Calculated properties

crystal  symmetry  case  theory  average DOS within approximately ±0.4 eV of the Fermi level [states/eV per atom]
Ba2Pt3AuGa4  #115  neutral V_{Pt} defect (4-fold site), 30-atom supercell  HSE06 hybrid DFT  0.508
hexagonal MgB2  -  Zr_{Mg} defect, Zr doping level: 4.17%  DFT (PBEsol)  0.216
Ru3RhPt  #156  Pd_{Rh} defect (next to 6 Rh and 6 Ru), Pd doping level: 25%  HSE06 hybrid DFT  0.775
TaMo3S6Se2  #187  neutral V_{Se} defect, 48-atom supercell  DFT-LDA  0.188